Calculated properties

Ir1 Sb1 Te1 in P213; a photovoltaic cell's simulation (drift-diffusion, with HSE06's gap and AMSET on r²SCAN's bands); PCE under solar illumination 9.5 %; FF (solar illumination) 72 %; short-circuit current per unit incident power under solar illumination 242 mA/W; open-circuit voltage under solar illumination 0.54 V
Ge4 S6 Si1 in Cc; a photovoltaic cell's simulation (drift-diffusion, with HSE06's gap and AMSET on r²SCAN's bands); PCE under solar illumination 8.4 %; FF (solar illumination) 80 %; short-circuit current per unit incident power under solar illumination 78 mA/W; open-circuit voltage under solar illumination 1.35 V
Ag3 Sb1 Te3 in Pnma, light: sun, lifetime: 1, gap: HSE06, bands: semilocal; a photovoltaic cell's simulation (drift-diffusion, with HSE06's gap and AMSET on r²SCAN's bands); PCE under solar illumination 11.22 %; open-circuit voltage under solar illumination 0.56 V; short-circuit current per unit incident power under solar illumination 277 mA/W; FF (solar illumination) 72 %
InSb3Se6 in P21/m; a photovoltaic cell's simulation (drift-diffusion, with HSE06's gap and AMSET on r²SCAN's bands); PCE under solar illumination 0.744 %; FF (solar illumination) 34 %; short-circuit current per unit incident power under solar illumination 341 mA/W; open-circuit voltage under solar illumination 0.06 V
As1 Sc1 Te1 in Pnma; a photovoltaic cell's simulation (drift-diffusion, with HSE06's gap and AMSET on r²SCAN's bands); PCE under solar illumination 0 %